compound	space group	case	theory	remark	result
zinc metasilicate	#72	Be<sub>Si</sub>, 1-in-8 replacement	MS-PBEl	-	total magnetic moment per cell 2 μ_B; maximum local spin moment 0.432 μ_B
Pd<sub>4</sub>Au<sub>5</sub>(100) surface	#139	slab thickness = 4.3 Å	GGA-PBEsol	-	WF 4.96 eV
Bi<sub>2</sub>Se<sub>2</sub>Te	#160	-	LDA	-	hole conductivity effective mass (directional harmonic mean) 0.548 m₀
Rh2ZnSn4	R-3m	(10-11) surface, 11.1 Å film	r²SCAN	-	WF 4.47 eV
zirconium triselenide	#11	Ir<sub>Se</sub> (site 3 of 3), 1-in-24 replacement	GGA-PBEsol	doubtful: it includes the strain energy of another functional's geometry	ΔE<sub>sub</sub> 4.08 eV
Y<sub>4</sub>Ir<sub>2</sub>Pd(0001) surface	#166	slab thickness = 15.6 Å	r²SCAN	-	density of electronic states g(E) within roughly 0.2 eV on either side of the Fermi level 0.567 states/eV per atom
LiSr2RuO6	I4/m	(100) surface, 8.2 Å film	HSE	-	magnetic moment per atom 0.10 μ_B/atom
Sc6RuIr4	Immm	-	r²SCAN	-	computed band-gap energy 0.00 eV
Be<sub>2</sub>Hf(11-20) surface	#191	slab thickness = 5.6 Å	TM	-	density of electronic states g(E) within roughly 0.2 eV on either side of the Fermi level 0.878 states/eV per atom
ordered Rb0.5K2.5As	P3m1, trigonal	-	r²SCAN	-	electron effective mass m* 0.15 m₀
Pd<sub>3</sub>Ag<sub>2</sub>Sn	#12	Pt<sub>Pd</sub> (next to 6 Ag, 4 Pd and 2 Sn), 1-in-18 replacement	r²SCAN	-	cell length a 4.275 Å; lattice parameter b 12.46 Å; lattice parameter c 3.721 Å; average of the 12 shortest interatomic distances from the doping site 2.872 Å; change in average atomic volume 0.023 %
TaNiTe<sub>2</sub>	#53	two-dimensional structure, 2-layer	r²SCAN+rVV10	-	density of electronic states g(E) within roughly 0.2 eV on either side of the Fermi level 0.467 states/eV per atom
SrCa<sub>3</sub>O<sub>12</sub>	#5	-	HSE	-	E<sub>mix</sub> (ref. SrO<sub>3</sub> and CaO<sub>3</sub>, both Aea2) 2.249 meV atom⁻¹
Pb<sub>6</sub>Te<sub>3</sub>SeS<sub>2</sub>	#47	-	PET-OMat-S (machine-learned potential)	doubtful: the cell and its end members may not have kept one structure	E<sub>mix</sub> (ref. Pb<sub>2</sub>TeSe and Pb<sub>2</sub>TeS, both Pmmm) 6.409 meV atom⁻¹
Y5Sc4Rh4	I4/m	-	GGA-PBEsol	-	average volume per atom 22.0 A^3/atom
InAuCuBi	P3m1	neutral Cu vacancy, 36-atom cell, from the pure elements	HSE	doubtful: it includes the strain energy of another functional's geometry	E<sub>form</sub> 0.22 eV